Calculated properties

O-Ru(EtCp)* on amorphous HfO2 (6.7 OH nm⁻²) formed from Ru(EtCp)2 and O-H* by EtCpH elimination, H2 adsorbed, 1.19 nm² cell, gas at 10 Pa / transition-state theory on r2SCAN+rVV10 (remark: not checked against measurements; one patch of a glass that a learned potential made; the adsorbed molecule has a nearly broken bond; the reference surface relaxed to a lower form) / log10 θ_mol,eq (fractional, non-reactive) at 250 °C: -8.6
H adatom on Rh(111) precovered with 4.0 N atoms per nm², 1.01 nm² cell / optB88-vdW//rev-vdW-DF2 (remark: the same calculation in rev-vdW-DF2 missed its lab check on clean surfaces) / formation energy relative to H2(g): -0.31 eV / ΔΔE_ads vs. clean surface (positive = weaker binding): 0.15 eV
reaction CHCHC(O)CHC* + O* → CCHC(O)CHC* + OH* on the Ru(0001) surface / r2SCAN+rVV10//rev-vdW-DF2 (remark: not checked against measurements) / reaction energy with each species adsorbed separately: 0.50 eV
cubic Si (Fd-3m), coherent twin interface on the (111) plane, with 10×10²⁰ free holes per cm³ / LDA on r2SCAN geometries (remark: not checked against measurements) / fault energy per unit area: 4.3 mJ/m²
adsorbed layer of H atoms on Al-terminated RuAl(100), 1.07 nm² cell / optB88-vdW//rev-vdW-DF2 (remark: not checked against measurements) / mean energy of formation per adsorbate from H2(g) at 0.9 per nm²: -0.25 eV / mean energy of formation per adsorbate from H2(g) at 13.0 per nm²: -0.20 eV / mean energy of formation per adsorbate from H2(g) at 16.7 per nm²: -0.21 eV / mean energy of formation per adsorbate from H2(g) at 20.5 per nm²: -0.21 eV / mean energy of formation per adsorbate from H2(g) at 22.3 per nm²: -0.21 eV / mean energy of formation per adsorbate from H2(g) at 23.3 per nm²: -0.18 eV
a-Al2O3 with F coverage of 7.2 nm⁻², F atom (in F3Si; bonded to Si, and to Al of the surface) of reacted SiF4 (split into F3Si (on Al, F and O) and F (on Al)), coverage 0.90 per nm² / r2SCAN+rVV10 (remark: one small patch, and a learned potential made the glass; the surface is metastable, as it has a lower form; other products may be lower) / F-Si bond distance: 1.67 Å / bond length between adsorbate F and surface Al: 2.07 Å / perpendicular height above the outermost heavy atom of the adsorbate-free substrate: -1.4 Å
hydroxylated α-cristobalite SiO2(101) (single silanols, 4.9 OH/nm²), band of the O-H stretch of weakly hydrogen-bonded OH bonded to Si (the lower in wavenumber of 2 such; one mode per cell) at the reacting site after the step Hf-O-H* + ZrCl4 → Hf-O-ZrCl3* + HCl (earlier: HfCl4 binds at O-H and loses Cl as HCl, then H2O replaces the grafted group's Cl with OH, releasing HCl (three times)), 1.6 nm² cell / r2SCAN+rVV10 (remark: such values missed their lab check in r2SCAN+rVV10; the product may have lower forms) / ν̃_harm: 3634 cm-1 / ω_harm (D in place of H): 2646 cm-1
dissociation of adsorbed (CH3)3CN into adsorbed CH3C(CH2)(CH3)N and H on Mo/N-terminated β-Mo2N(001) / rev-vdW-DF2 (remark: this method missed its lab check) / activation energy from the adsorbed reactant: 0.80 eV
SiHBr3* → SiBr3* + H* on the Si-terminated TaSi2(10-12) surface / RPBE//rev-vdW-DF2 (remark: not checked against measurements) / reaction energy with each species adsorbed separately: -0.59 eV
antipolar o-ZrO2 (001) film (Pbca, freestanding, 6 cation layers thick), indexed on a 10.1 × 5.3 × 5.1 Å cell, in-plane lattice relaxed, with areas as cut, bare / r2SCAN+rVV10 (remark: not checked against measurements) / mean bond length of surface oxygen with 2 cation neighbours: 2.00 Å / avg. Bader charge of surface O (CN = 2): -1.27 e / mean bond length of surface oxygen with 3 cation neighbours: 2.13 Å / avg. Bader charge of surface O (CN = 3): -1.32 e / mean bond length of surface oxygen with 4 cation neighbours: 2.24 Å / avg. Bader charge of surface O (CN = 4): -1.36 e
interstitial H near the interface between nitrided SiO2 and the polar faces of 4H-SiC, 1.0 Å into the 4H-SiC from interface 1, the Si face, (0001), of 4H-SiC against nitrided SiO2, bonded to 1 C + 1 Si at charge +1, bonded to 2 Si at charge -1 / TASK (remark: one site in one model; a metastable level in HSE06; the same calculation in HSE06 missed its lab check) / ε(+1/0) − E_VBM, 4H-SiC: 2.03 eV
gas-phase silylation Cu(dmap)2 + SiH4 → Cu(SiH3)(dmap) + Hdmap, Hdmap: 1-dimethylamino-2-propanol, dmap: 1-dimethylamino-2-propoxide / transition-state theory with Eckart tunneling on r2SCAN-D4//ωB97X-D3(BJ) (remark: not checked against measurements) / log10 rate constant (cm3 molecule-1 s-1, 100 °C, high-P limit): -25.3 / log10 rate constant (cm3 molecule-1 s-1, 200 °C, high-P limit): -22.7 / log10 rate constant (cm3 molecule-1 s-1, 300 °C, high-P limit): -20.9 / log10 rate constant (cm3 molecule-1 s-1, 400 °C, high-P limit): -19.7
monoclinic indium gallium zinc oxide InGaZnO4 (P2/m), Ga antisite on the Zn site paired with the Zn vacancy, Ga and Zn ordered in rows, charge -1, atom: O with 3 Ga at 1.85 to 2.03 Å, 2.0 Å from the defect / PBEsol ΔSCF on r2SCAN geometries (remark: such values missed their lab check) / O 1s binding energy shift with respect to the corresponding site in the pristine bulk: -0.40 eV / O 1s core-level binding energy shift relative to the average over O sites in the perfect crystal: -0.14 eV
clean (100) surface of TiN, reaction Hf(NMe2)4 → C8H23HfN4* + H* (by C-H scission, on the surface's metal atoms; Hf(NMe2)4 = tetrakis(dimethylamido)hafnium) at a full inhibitor layer of acetic acid (bound by AcOH → C2H3O2* + ½ H2; 5.6 per nm²), 1.78 nm² cell, gas at 10 Pa / transition-state theory on rev-vdW-DF2//r2SCAN+rVV10 (remark: not checked against measurements; from a constrained structure, not a true saddle; its electronic state is in doubt; with estimated vibrations) / k_B T² d ln k/dT for the reaction from the adsorbed state at 250 °C: 3.07 eV / log10[k(250 °C)/s⁻¹] for the adsorbed precursor state reacting: -21.8
amorphous In-Ga-O with In:Ga = 2:1, In atom (bonded to 6 O at 2.05 to 2.44 Å), defect-free, quenched sample 2 / r2SCAN with semicore states (remark: such values missed their lab check, which had only other elements; a learned potential made the glass) / C_Q (e²qQ/h) of ¹¹⁵In: -240 MHz
hydrogenated amorphous silicon carbide (SiC:H) with 42% H (modelled as Si40C44H60), reaction Si-Si + HF → Si-F + H-Si of one molecule with one Si-Si bond, at one 2.4 Å bond picked as typical, with the attacked Si bonded to 1 H, 1 C and 2 Si, and the leaving Si to 3 C and 1 Si at angles of 89°, 111° and 119° to the bond / rev-vdW-DF2 on r2SCAN+rVV10 geometries (remark: not checked against measurements; the glass is a bond-switching model) / initial-state energy (molecule next to the bond) referenced to the free gas and the bare glass: -0.42 eV
Al(CH3)3 adsorbed on Mo(110) precovered with 7.1 F per nm², 1.12 nm² cell / r2SCAN+rVV10//rev-vdW-DF2 (remark: the same calculation in rev-vdW-DF2 missed its lab check on clean surfaces; the layer rearranges into a higher form than its reference, and a lower one may exist; an adsorbed state may be short-lived) / ΔΔE_ads vs. clean surface (positive = weaker binding): 0.14 eV
polar orthorhombic (space group No. 29) HfO2 co-substituted with Gd (12.5% of cation sites) and Ti (6.25% of cation sites) plus compensating O-site vacancies (3.12% of O sites), stress-free, one quasi-random Hf26Gd4Ti2O62 cell, single domain, axis 1 the long one and 3 along the polarization as counted from fluorite / r2SCAN (remark: not checked against measurements; the polar phase is strongly distorted) / C44: 78 GPa / C55: 68 GPa / C66: 90 GPa
cubic Co-Al compound CoAl (Pm-3m), freestanding 0.93-nm-diameter nanowire oriented along the [110] direction, 24 atoms per repeat, as Al12Co12, 300 K, current along the wire / r2SCAN on rescaled PBEsol geometries (remark: not checked against measurements) / ballistic conductance at E − E_F = -0.2 eV: 4.15 G₀ / ballistic conductance at E − E_F = -0.1 eV: 4.37 G₀ / ballistic conductance at E − E_F = +0.1 eV: 4.25 G₀ / ballistic conductance at E − E_F = +0.2 eV: 3.25 G₀
Cu(C2H5) adsorbed on Al-terminated theta-CuAl2(001) / rev-vdW-DF2 / nearest-neighbor distance from adsorbate Cu to surface Cu: 2.42 Å / minimum adsorbate–surface Cu–Al distance: 2.54 Å / intramolecular Cu–C bond length of the adsorbed species: 1.96 Å / max. C-H bond length (adsorbate): 1.11 Å / C–C bond length in the adsorbate: 1.53 Å
a free-standing (011) film of 8 cation layers cut from monoclinic (P21/c) Hf0.5Zr0.5O2, Hf and Zr in alternate planes, 1×2 cell, bare / r2SCAN+rVV10 (remark: not checked against measurements; the k-mesh can miss a band edge) / ionization energy averaged over both surfaces: 6.29 eV / electron affinity averaged over both surfaces: 2.09 eV / calculated band-gap energy (counting any surface states): 4.21 eV
gaseous NbH3, name: niobium trihydride / CCSD(T)//ωB97X-D3(BJ) (remark: not checked against measurements; a structure keeps a stray imaginary mode) / VIE: 8.26 eV / adiabatic ionization energy: 7.99 eV / vertical electron affinity (VEA): 1.24 eV / AEA: 1.38 eV
CoSi (P213), free-standing 0.66 nm thick (100) film, 12 atomic layers, both faces Co/Si-terminated and cut 0.87 Å above the next Co/Si layer, with 5.2 O atoms/nm² adsorbed in an ordered layer on the top face, 300 K, current along the more conductive in-plane <100> axis / PBEsol on rescaled r2SCAN geometries (remark: not checked against measurements; for the clean film: functionals differ widely on its moments) / ballistic conductance normalized to the clean-film value in the same crystallographic direction: 0.801
gaseous VOCl3, name: trichlorooxovanadium / B2GP-PLYP-D3(BJ)//ωB97X-D3(BJ) (remark: not checked against measurements) / adiabatic ionization energy: 11.50 eV / vertical electron affinity (VEA): 2.27 eV / AEA: 2.92 eV / anion VDE: 3.17 eV
bulk solid CuCl2 (C2/m), etch reaction CuCl2(s) + 2 C2H6(g) → Cu(C2H5)2(g) + 2 HCl(g) / HSE06-D3(BJ)//r2SCAN+rVV10 (remark: only r2SCAN+rVV10 has a lab check's verdict) / overall reaction energy per removed atom: 5.18 eV
fully strained (unrelaxed in-plane) epitaxial Os layer on Pt(100) / r2SCAN+rVV10 / lattice mismatch strain of the film against fcc (100) at the same volume per atom (positive if the film is stretched): 2.8 %
β-Si3N4 (0001) with surface densities of 6.0 nm⁻² for NH2 and 6.0 nm⁻² for NH, Cl atom (bonded to Si; Cl-Si 2.04 Å; one of 4 alike) of intact adsorbed Si2Cl6, coverage 0.67 per nm² / PBEsol ΔSCF on r2SCAN+rVV10 geometries (remark: its lab check passed, but had no case like this) / Cl 2p3/2 XPS binding energy referred to the vacuum level of the surface before adsorption and calibrated to a single measured peak: 203.90 eV
amorphous In-Zn-O with In:Zn = 1:5, O atom (bonded to 1 In and 3 Zn at 1.92 to 2.16 Å), defect-free, quenched sample 2 / LAK on r2SCAN geometries (remark: such values missed their lab check; a learned potential made the glass) / oxygen-17 quadrupolar coupling C_Q: 2.43 MHz
InAl7N8 (Cm), Ag on In's site, an ordered alloy / r2SCAN with HSE06 band edges / highest stable charge state: 1 e / lowest stable charge state: -2 e
amorphous In-Ga-Zn oxide (In:Ga:Zn = 2:1:1), O atom (bonded to 2 Ga and 1 Zn; 3.02 Å from the defect) at an O vacancy holding one H (charge -1; as H on metal; the missing O was bonded to 2 In and 2 Zn; nearest metals Zn at 1.5 Å, Zn at 2.1 Å, In at 2.5 Å, In at 2.5 Å and In at 2.9 Å) / r2SCAN (remark: not checked against measurements; a learned potential made the glass; it may ionize in a larger cell; metals trap two of the electrons, and in HSE06 such forms are almost never as stable as charge +1; includes a lasting rearrangement of the glass; without the cell's charged background, about 0.2 eV higher per unit of positive charge; with the core hole its sign may differ) / initial-state O 1s binding energy relative to the average for oxygen in the defect-free film: -0.21 eV / initial-state oxygen 1s core-electron binding energy minus that of the same atom without the defect: -0.29 eV
hafnon (HfSiO4), substitutional N impurity at the O site, in its lowest form at each charge / HSE06 (remark: not checked against measurements) / lowest principal value of the force dipole tensor at defect charge q = -1, Fermi level at the top of the valence band (positive when it dilates the crystal): 3.5 eV / middle of the three eigenvalues of the elastic dipole P, charge state q = -1, Fermi level pinned at the VBM, P > 0 for expansion: 4.1 eV / most positive principal value of the elastic dipole tensor for charge state -1, Fermi level pinned at the VBM (positive for an expansive defect): 7.4 eV
orthorhombic Si2ON2 (Cmc2_1), substitutional B impurity at the N site / r2SCAN with HSE06 band edges (remark: a charge may not be stable; an unsure finite-size correction; the carriers may be the host's own; the host's gap may be too narrow) / (+4/+3) level relative to the valence band maximum: 0.28 eV / (+4/+3) level's depth below the conduction band minimum: 6.33 eV